First-principles data

Formula  Case  Theory  Remark  log10 of the site-normalised net rate (s⁻¹) at 150 °C, parallel reactions not considered  log10 of the site-normalised net rate (s⁻¹) at 250 °C, parallel reactions not considered  log10 of the site-normalised net rate (s⁻¹) at 350 °C, parallel reactions not considered
bare Ru(0001)  reaction [C4H7O2]* + HfCl4 → Cl* + [C4H7O2]HfCl3* at a full inhibitor layer of butanoic acid (bound by nPrCOOH → C4H7O2* + ½ H2; 6.3 per nm²), 1.57 nm² cell, gas at 10 Pa  transition-state theory on optB88-vdW//r²SCAN+rVV10  not checked against measurements; from a constrained structure, not a true saddle; the final products' energy is unknown; with estimated vibrations  -46.1  -37.4  -31.5